First-principles data

| formula | symmetry | experiment | functional | result |
|---|---|---|---|---|
| Ce3B12N2 | I4/mmm | - | r²SCAN | largest atomic moment 0.97 μB; magnetisation 0.17 T; size of the spin polarisation at Fermi level 70 % |
| fluorite UO2 | - | ordered moment 1.74 μB (fluorite, for U) | r²SCAN | largest atomic moment 1.66 μB; magnetisation 0.00 T; lead of parallel spins over the best other order -8 meV per magnetic atom |
| Ni6ZnSn intermetallic | P-6m2 | - | r²SCAN | largest atomic moment 0.34 μB; size of the spin polarisation at Fermi level 66 % |
| CrWO3F3 | R3 | - | r²SCAN | largest atomic moment 2.31 μB; magnetisation 0.00 T; lead of parallel spins over the best other order -11 meV per magnetic atom |
| LiVS2 (lithium vanadium sulfide) | P-3m1 | - | r²SCAN | largest atomic moment 1.62 μB; magnetisation 0.00 T; size of the spin polarisation at Fermi level 0.0 %; lead of parallel spins over the best other order -48 meV per magnetic atom |
| BaSrTc2O6 (barium strontium technetium oxide) | P4/mmm | - | HSE | largest atomic moment 1.60 μB; lead of parallel spins over the best other order -389 meV per magnetic atom |
| GdPtAs (gadolinium platinum arsenide) | P63/mmc | - | r²SCAN | largest atomic moment 7.06 μB; magnetisation 1.34 T; size of the spin polarisation at Fermi level 34 %; lead of parallel spins over the best other order 9 meV per magnetic atom |
| Na4CuCoS4 (sodium copper cobalt sulfide) | I222 | - | r²SCAN | largest atomic moment 2.45 μB; magnetisation 0.00 T; lead of parallel spins over the best other order -15 meV per magnetic atom |
| CuMn2O4 | I41/amd | - | r²SCAN | largest atomic moment 2.98 μB; magnetisation 0.00 T; size of the spin polarisation at Fermi level 0.0 % |
| Y8Rh3Si9 (yttrium rhodium silicide) | Pm | - | r²SCAN | largest atomic moment 0.08 μB; magnetisation 0.02 T; size of the spin polarisation at Fermi level 0.0 %; lead of parallel spins over the best other order 4 meV per magnetic atom |
| Li3CrH5 (lithium chromium hydride) | Cm | - | r²SCAN | largest atomic moment 2.54 μB; magnetisation 0.00 T; size of the spin polarisation at Fermi level 0.0 %; lead of parallel spins over the best other order -26 meV per magnetic atom |
| Tl2Fe3S4 (thallium iron sulfide) | Ibam | - | r²SCAN | largest atomic moment 3.23 μB; magnetisation 0.00 T; lead of parallel spins over the best other order -133 meV per magnetic atom |